Simulation summary

Q: What does r2SCAN+rVV10 give for a Ca2Ge(100) [Pnma]/SrSi6N8(100) [Imm2] stack, fit 2?
A: The work of separation per unit area is 1.98 J/m^2, the shortest distance across the interface is 2.03 Å and the interface dipole is -2.09 eV.

Q: What does a dielectric-dependent hybrid + spin-orbit coupling give for the junction between β-Ga1.5Al0.5O3 and β-Al1.5In0.25Ga0.25O3 on a (−201) β-Ga2O3 substrate?
A: The conduction band offset (second layer relative to the first layer) is 0.685 eV, the calculated bandgap of the first layer is 5.41 eV and the calculated bandgap of the second layer is 6.25 eV.

Q: What does r2SCAN+rVV10 with HSE06 band edges give for ZnSe(110) [F-43m] on top of ZnGeAs2(110) [I-42d]?
A: The valence band offset (film relative to the substrate) is -1.02 eV and the conduction band offset (film relative to the substrate) is 0.295 eV.

Q: What does r²SCAN give for CoSi on Si(001)?
A: The energy per unit interface area is 1.53 J/m^2.

Task: estimate the r2SCAN+rVV10 result for Fm-3m SrO(100) on I4/mmm Ba4As2O(001), fit 2.
Answer: work of separation per unit area 0.517 J/m^2, shortest distance across the interface 2.64 Å and interface dipole -0.758 eV

Task: estimate the r2SCAN+rVV10 with HSE06 band edges result for Fd-3m ZnGa2O4(100) on I-42d MgGeP2(001).
Answer: valence band offset (film relative to the substrate) -3.26 eV and conduction band offset (film relative to the substrate) -0.927 eV

Task: estimate the PBE0 result for NaMgZnAlS4 (space group I-4, tetragonal).
Answer: calculated minimum direct band gap 4.77 eV, density 2.53 g/cm^3 and energy above the lowest-energy combination of other phases 36 meV/atom

Q: What does r2SCAN+rVV10 give for a PrOI(001) [P4/nmm]/Pb2ZrTiO6(110) [I4mm] [perovskite (100)] stack?
A: The work of separation per unit area is 0.384 J/m^2, the shortest distance across the interface is 3.23 Å and the interface dipole is -0.635 eV.

Q: What does r2SCAN+rVV10 give for a Bi4Si3O12(110) [I-43d]/InP(110) [F-43m] stack?
A: The work of separation per unit area is 0.578 J/m^2, the shortest distance across the interface is 1.65 Å and the interface dipole is 0.101 eV.

Q: What does r2SCAN+rVV10 with HSE06 band edges give for Fm-3m RbF(100) on Cmc21 Bi2GeO5(100)?
A: The valence band offset (film relative to the substrate) is -1.83 eV and the conduction band offset (film relative to the substrate) is 2.38 eV.

Task: estimate the r2SCAN+rVV10 result for P6/mmm YSi2(10-10) on Pm-3m SrTiO3(100), fit 4 (remark: this method failed a lab check: work of separation).
Answer: work of separation per unit area 1.07 J/m^2

Q: What does r2SCAN+rVV10 with HSE06 band edges give for InN(10-10) [P63mc] on top of YCuO2(10-10) [P63/mmc]?
A: The valence band offset (film relative to the substrate) is -0.335 eV and the conduction band offset (film relative to the substrate) is -3.58 eV.

Q: What does r2SCAN+rVV10 give for a SnS2(0001) [P-3m1]/GaP(111)B [F-43m] stack?
A: The work of separation per unit area is 0.462 J/m^2, the shortest distance across the interface is 2.31 Å and the interface dipole is 0.359 eV.

Task: estimate the DD-r2SCANH with spin-orbit coupling result for Mg6Zn2TeSe2S5 (space group P-4m2, tetragonal).
Answer: calculated bandgap energy 3.11 eV

Q: What does r2SCAN+rVV10 give for a SmSI(0001) [R-3m]/AlN(10-10) [P63mc] stack?
A: The work of separation per unit area is 0.293 J/m^2, the shortest distance across the interface is 3.14 Å and the interface dipole is -0.438 eV.

Task: estimate the r²SCAN result for the PdInSn (111) surface (space group Fmmm, orthorhombic).
Answer: work function 4.30 eV

Q: What does r2SCAN+rVV10 with HSE06 band edges give for CaS(100) [Fm-3m] on top of Bi2TeO5(100) [Aem2]?
A: The valence band offset (film relative to the substrate) is 1.06 eV and the conduction band offset (film relative to the substrate) is 1.37 eV.

Task: estimate the r2SCAN+rVV10 result for a SrF2(111) [Fm-3m]/RbNdS2(0001) [R-3m] stack.
Answer: work of separation per unit area 0.237 J/m^2, shortest distance across the interface 3.02 Å and interface dipole 0.876 eV

Task: estimate the r2SCAN+rVV10 with HSE06 band edges result for SrCl2(110) [Fm-3m] on top of HfO2(110) [Fm-3m].
Answer: valence band offset (film relative to the substrate) -1.07 eV and conduction band offset (film relative to the substrate) 0.140 eV

Task: estimate the r2SCAN+rVV10 result for a DyH2(111) [Fm-3m]/GaN(0001)A [P63mc] stack.
Answer: shortest distance across the interface 1.70 Å and interface dipole -2.54 eV

Task: estimate the r2SCAN+rVV10 result for an Au(111) [Fm-3m]/Pd3S(111) [Cmcm] stack.
Answer: work of separation per unit area 2.60 J/m^2, shortest distance across the interface 2.60 Å and CPD 0.392 eV

Q: What does r2SCAN+rVV10 give for P-3m1 TiTe2(0001) on F-43m ZnS(111)A?
A: The shortest distance across the interface is 2.96 Å and the interface dipole is -0.367 eV.

Task: estimate the r²SCAN result for Zr3P (space group I-4, tetragonal).
Answer: calculated bandgap energy 0.00 eV

Q: What does HSE06 + spin-orbit coupling give for the junction between Ga0.625In0.375N and In0.0625Al0.8125Ga0.125N on a (0001) ZnO substrate (remark: this method failed a lab check: barrier for holes)?
A: The valence band offset (first layer relative to the second layer) is 0.678 eV.